Calculations on phosphorus incorporated on the oxygen sublattice (P_O) in rock salt MgO (neutral, 1 unpaired electron, 1e20 defects/cm³) with HSE06 (partly with r²SCAN force constants) + T-matrix and Boltzmann transport (remark: the same calculation in r2SCAN missed its lab check; leaves out scattering by the defect's spin or reorientation; the change in the bonds probably reaches beyond the atoms calculated) yield a mean phonon-defect scattering rate (2 THz) of 1.9 ns⁻¹, a mean phonon-defect scattering rate (3 THz) of 13 ns⁻¹, a mean phonon-defect scattering rate (4 THz) of 63 ns⁻¹, a mean phonon-defect scattering rate (6 THz) of 360 ns⁻¹, a mean phonon-defect scattering rate (8 THz) of 210 ns⁻¹ and a mean phonon-defect scattering rate (12 THz) of 250 ns⁻¹.

With r²SCAN + T-matrix and Boltzmann transport, we obtain for antimony incorporated on the arsenic sublattice (Sb_As) in zinc blende GaAs (neutral, 1e20 defects/cm³) (remark: this method missed its lab check) a mean phonon-defect scattering rate (0.5 THz) of 0.0064 ns⁻¹, a mean phonon-defect scattering rate (1 THz) of 0.14 ns⁻¹, a mean phonon-defect scattering rate (1.5 THz) of 1.7 ns⁻¹, a mean phonon-defect scattering rate (2 THz) of 23 ns⁻¹, a mean phonon-defect scattering rate (3 THz) of 15 ns⁻¹ and a mean phonon-defect scattering rate (4 THz) of 2.1 ns⁻¹.

Calculations on Mo on Al's site in wurtzite AlN [P63mc] (charge +3, no free-carrier scattering, 1e20 defects/cm³) with PBEsol (partly with r²SCAN force constants) + T-matrix and Boltzmann transport (remark: the same calculation in r2SCAN missed its lab check on dopants that give free carriers; the defect's scattering is probably a little low; from a small supercell, whose images affect the defect strongly) yield a mean phonon-defect scattering rate (2 THz) of 1.9 ns⁻¹, a mean phonon-defect scattering rate (3 THz) of 15 ns⁻¹, a mean phonon-defect scattering rate (4 THz) of 110 ns⁻¹, a mean phonon-defect scattering rate (6 THz) of 170 ns⁻¹, a mean phonon-defect scattering rate (8 THz) of 160 ns⁻¹ and a mean phonon-defect scattering rate (12 THz) of 200 ns⁻¹.

Calculations on lithium incorporated on the silicon sublattice (Li_Si) in 4H-SiC [P6₃mc] (4H polytype, quasi-cubic (k) Si site, charge -3, no free-carrier scattering, 1e20 defects/cm³) with PBEsol (partly with r²SCAN force constants) + T-matrix and Boltzmann transport (remark: the same calculation in r2SCAN missed its lab check on dopants that give free carriers; the defect's scattering is probably a little low) yield a mean phonon-defect scattering rate (2 THz) of 0.22 ns⁻¹, a mean phonon-defect scattering rate (3 THz) of 1.1 ns⁻¹, a mean phonon-defect scattering rate (4 THz) of 3.2 ns⁻¹, a mean phonon-defect scattering rate (6 THz) of 18 ns⁻¹, a mean phonon-defect scattering rate (8 THz) of 79 ns⁻¹ and a mean phonon-defect scattering rate (12 THz) of 64 ns⁻¹.

Calculations on lithium in an interstitial position (Liᵢ) in wurtzite BeO [P6₃mc] (charge +1, no free-carrier scattering, 1e20 defects/cm³) with r²SCAN + T-matrix and Boltzmann transport (remark: this method missed its lab check on dopants that give free carriers; the defect's scattering is probably a little low) yield a mean phonon-defect scattering rate (3 THz) of 0.11 ns⁻¹, a mean phonon-defect scattering rate (4 THz) of 0.38 ns⁻¹, a mean phonon-defect scattering rate (6 THz) of 2.1 ns⁻¹, a mean phonon-defect scattering rate (8 THz) of 7.6 ns⁻¹, a mean phonon-defect scattering rate (12 THz) of 74 ns⁻¹ and a mean phonon-defect scattering rate (16 THz) of 100 ns⁻¹.

With PBEsol (partly with r²SCAN force constants) + T-matrix and Boltzmann transport, we obtain for Fe on B's site in cubic BAs [F-43m] (charge +1, no free-carrier scattering, 1e20 defects/cm³) (remark: the same calculation in r2SCAN missed its lab check on dopants that give free carriers; from a small supercell, whose images affect the defect strongly) a mean phonon-defect scattering rate (1.5 THz) of 0.37 ns⁻¹, a mean phonon-defect scattering rate (2 THz) of 1.4 ns⁻¹, a mean phonon-defect scattering rate (3 THz) of 38 ns⁻¹, a mean phonon-defect scattering rate (4 THz) of 90 ns⁻¹, a mean phonon-defect scattering rate (6 THz) of 52 ns⁻¹ and a mean phonon-defect scattering rate (8 THz) of 30 ns⁻¹.

Calculations on niobium incorporated on the indium sublattice (Nb_In) in ZB InP (charge +2, no free-carrier scattering, 1e20 defects/cm³) with r²SCAN + T-matrix and Boltzmann transport (remark: this method missed its lab check on dopants that give free carriers; the defect's scattering is probably a little low) yield a mean phonon-defect scattering rate (0.5 THz) of 0.065 ns⁻¹, a mean phonon-defect scattering rate (1 THz) of 1.8 ns⁻¹, a mean phonon-defect scattering rate (1.5 THz) of 21 ns⁻¹, a mean phonon-defect scattering rate (2 THz) of 53 ns⁻¹ and a mean phonon-defect scattering rate (3 THz) of 87 ns⁻¹.

Calculations on Zr on Hf's site in monoclinic HfO2 [P21/c] (neutral, 1e20 defects/cm³) with PBEsol (partly with r²SCAN force constants) + T-matrix and Boltzmann transport (remark: the same calculation in r2SCAN missed its lab check; the host's anharmonic force constants fit less well than usual) yield a mean phonon-defect scattering rate (1.5 THz) of 0.28 ns⁻¹, a mean phonon-defect scattering rate (2 THz) of 0.92 ns⁻¹, a mean phonon-defect scattering rate (3 THz) of 5.7 ns⁻¹, a mean phonon-defect scattering rate (4 THz) of 23 ns⁻¹, a mean phonon-defect scattering rate (6 THz) of 39 ns⁻¹ and a mean phonon-defect scattering rate (8 THz) of 43 ns⁻¹.

Calculations on tantalum incorporated on the gallium sublattice (Ta_Ga) in β-Ga₂O₃ (octahedral Ga site, charge +2, no free-carrier scattering, 1e20 defects/cm³) with r²SCAN + T-matrix and Boltzmann transport (remark: this method missed its lab check on dopants that give free carriers; the defect's scattering is probably a little low; the longest shear waves are probably too slow) yield a mean phonon-defect scattering rate (1 THz) of 0.92 ns⁻¹.

With r²SCAN + T-matrix and Boltzmann transport, we obtain for Na on C's site in C [Fd-3m] (neutral, 3 unpaired electrons, 1e20 defects/cm³) (remark: this method missed its lab check; leaves out scattering by the defect's spin or reorientation; rough, as a distortion around the defect is nearly unstable) a mean phonon-defect scattering rate (4 THz) of 350 ns⁻¹, a mean phonon-defect scattering rate (6 THz) of 9.7 ns⁻¹, a mean phonon-defect scattering rate (8 THz) of 15 ns⁻¹, a mean phonon-defect scattering rate (12 THz) of 53 ns⁻¹, a mean phonon-defect scattering rate (16 THz) of 130 ns⁻¹ and a mean phonon-defect scattering rate (24 THz) of 120 ns⁻¹.

With HSE06 (partly with r²SCAN force constants) + T-matrix and Boltzmann transport, we obtain for Be on Si's site in zinc-blende GeSi [F-43m] (ordered model, charge -2, no free-carrier scattering, 1e20 defects/cm³) (remark: the same calculation in r2SCAN missed its lab check on dopants that give free carriers; the change in the bonds probably reaches beyond the atoms calculated; the real, disordered material conducts heat much less well) a mean phonon-defect scattering rate (0.5 THz) of 0.0040 ns⁻¹, a mean phonon-defect scattering rate (1 THz) of 0.063 ns⁻¹, a mean phonon-defect scattering rate (1.5 THz) of 0.34 ns⁻¹, a mean phonon-defect scattering rate (2 THz) of 1.4 ns⁻¹, a mean phonon-defect scattering rate (3 THz) of 17 ns⁻¹ and a mean phonon-defect scattering rate (4 THz) of 15 ns⁻¹.

With r²SCAN + T-matrix and Boltzmann transport, we obtain for tungsten incorporated on the indium sublattice (W_In) in rhombohedral GaInZnO₄ [R3m] (ordered model, charge +3, no free-carrier scattering, 1e20 defects/cm³) (remark: this method missed its lab check on dopants that give free carriers; the defect's scattering is probably a little low; the change in the bonds probably reaches beyond the atoms calculated; the real, disordered material conducts heat much less well) a mean phonon-defect scattering rate (0.5 THz) of 0.14 ns⁻¹, a mean phonon-defect scattering rate (1 THz) of 2.1 ns⁻¹, a mean phonon-defect scattering rate (1.5 THz) of 62 ns⁻¹, a mean phonon-defect scattering rate (2 THz) of 160 ns⁻¹, a mean phonon-defect scattering rate (3 THz) of 98 ns⁻¹ and a mean phonon-defect scattering rate (4 THz) of 140 ns⁻¹.